Calculated properties

1. Cs1 In2 Te4 (#2): r²SCAN+rVV10 ΔE vs. competing phases 59 meV per atom
2. Ag2 Li1 P3 S9 (#12): r²SCAN+rVV10 atomic volume 20.8 Å³ per atom
3. Ba1 Se3 (#113): r2SCAN meta-GGA calculated density 5.36 g/cm3, ΔE vs. competing phases -20 meV per atom, cohesive energy (E_coh) 3.65 eV/atom; vs experiment: density = 5.52 g/cm³ (BaS3 type, X-ray powder diffraction)
4. RbBa11Th4Au24Zn8 (P6/mmm): r2SCAN meta-GGA calculated density 9.97 g/cm3, ΔE vs. competing phases 19 meV per atom, cohesive energy (E_coh) 3.61 eV/atom, Fermi-level density of states 0.58 per eV per atom
5. O8 Os1 P2 Rb1 (#12): r2SCAN meta-GGA largest atomic magnetic moment 1.30 Bohr magnetons, μ_0M 0.00 T, energy gain of the FM state over the most stable alternative spin configuration -69 meV per magnetic atom
6. Cd3 F12 Pm2 (#147): HSE06 hybrid DFT (remark: 4f levels left out) theoretical direct band gap 5.81 eV, theoretical band gap in the presence of spin-orbit coupling 5.76 eV
7. Ir1 Mg1 Mn1 Sn1 (#216): r2SCAN meta-GGA magnetization M 1.00 Bohr magnetons per atom
8. YHf2Au7 (Pmmn), (100) surface: the study of adsorption in HSE06 (starting from r²SCAN's structures) O adsorption energy (HSE06) -0.52 eV
9. Cr1 Li1 O4 Si1 (#62): HSE06 hybrid DFT (remark: the magnetic order is undecided) largest atomic magnetic moment 2.46 Bohr magnetons, μ_0M 0.00 T, energy gain of the FM state over the most stable alternative spin configuration -1 meV per magnetic atom
10. Zr2Ir (I4/mcm), (111) surface: r2SCAN meta-GGA E_surf 2.06 J/m^2
11. B1 Fe1 (#166), (0001) surface plane, slab: large: r2SCAN meta-GGA adsorption energy E_ads of H at the r2SCAN level -0.43 eV
12. Cs2 F9 Mg3 Rb1 (#166): r²SCAN+rVV10 B_0 53 GPa
13. Pt3 Te1 (#139): r²SCAN+rVV10 elastic shear modulus 44 GPa, Young's modulus 110 GPa
14. PtTeO3 (Pnma): HSE06+D3 theoretical band gap in the presence of spin-orbit coupling 2.27 eV
15. yavapaiite-type BaTi(PO4)2: r2SCAN meta-GGA elastic shear modulus 46 GPa, Young's modulus 113 GPa
16. Hf2 Lu1 Os6 (#166), (11-23) surface plane: r2SCAN meta-GGA E_surf 2.78 J/m^2
17. Cd1 Ce1 Cu4 (#216): r2SCAN meta-GGA atomic volume 15.9 Å³ per atom
18. Be1 Ca1 I4 (#14), (10-3) surface plane: r²SCAN+rVV10 E_surf 0.22 J/m^2
19. Ge3 La3 Nd2 (#193): r2SCAN meta-GGA calculated density 6.43 g/cm3, ΔE vs. competing phases 37 meV per atom, Fermi-level density of states 0.67 per eV per atom
20. Lu3Ga5O12 (Ia-3d): r²SCAN+U, at the ground state's structure estimated depth of the Ce³⁺ 5d level below the conduction band edge -0.42 eV
21. LiGdAg3Ir3(SO4)8 (P-1): r2SCAN meta-GGA heat of formation -1.34 eV/atom
22. I9 Re2 Tc1 (#11): HSE06 hybrid DFT theoretical bandgap energy 1.22 eV
23. La3Ge2C12 (P-3m1), (0001) surface: r²SCAN+D4 E_surf 0.20 J/m^2
24. γ-Si3N4 (Fd-3m), (100) surface: r²SCAN+rVV10 (remark: about 0.3 eV more on a face of like energy) electron affinity χ from a semilocal functional 3.11 eV, ionization energy (IE) calculated with a semilocal XC functional 7.11 eV; vs experiment: Si3N4 (amorphous): electron affinity = 2.1 eV
25. Bi3 C2 Ti4 (#11): a learned potential, on a structure that the potential relaxed and DFT didn't MLIP-relaxed volume (no DFT relaxation) 18.61 Å³ per atom, energy of formation ΔE_f from a machine-learned interatomic potential at the geometry optimized with that potential rather than DFT -0.522 eV/atom, machine-learned force field energy above the hull of competing phases (MLFF-optimised geometry, not optimised by DFT) 22 meV per atom
26. Pt5 Si1 Zr1 (#123): r2SCAN meta-GGA elastic shear modulus 88 GPa, Young's modulus 235 GPa
27. Ho1 Na1 O12 P4 (#14): HSE06 hybrid DFT (remark: 4f levels left out) theoretical bandgap energy 7.70 eV
28. Ga2 O9 V4 (#165): HSE06 hybrid DFT atomic volume 9.9 Å³ per atom
29. Al1 Li1 Mg2 O8 V4 (#122): r²SCAN+U elastic shear modulus 114 GPa, Young's modulus 281 GPa
30. Al1 Co4 Si3 (#146), (10-11) surface plane: r2SCAN meta-GGA E_surf 2.09 J/m^2
31. PbVO4 (C2/c): r²SCAN+U heat of formation -1.90 eV/atom
32. Cu2 Mg1 Se4 Si1 (#121): DFT (PBEsol) magnetization M 0.00 Bohr magnetons per atom